K2GeF6 (P63mc); r2SCAN meta-GGA; average partial charge on potassium by Bader partitioning 0.91 e; average partial charge on germanium by Bader partitioning 2.78 e; average partial charge on fluorine by Bader partitioning -0.77 e
La3AgGa3Ge2 (P-62m); r2SCAN meta-GGA; number of 4s electrons per gallium atom in filled states 1.2; Ga 4s-band center vs. EF (occupied states) -6.06 eV; number of 4p electrons per gallium atom in filled states 2.0; Ga 4p-band center vs. EF (occupied states) -2.74 eV; number of 4s electrons per germanium atom in filled states 1.3; Ge 4s-band center vs. EF (occupied states) -8.30 eV
TaCrB3 (Cmcm); r2SCAN meta-GGA; volume dependence of the magnetic moment, ∂ln m/∂ln V 4.02; bulk modulus 260 GPa
Pd6InSb (P4/mmm); HSE06 hybrid DFT; theoretical band gap including spin-orbit coupling 0.00 eV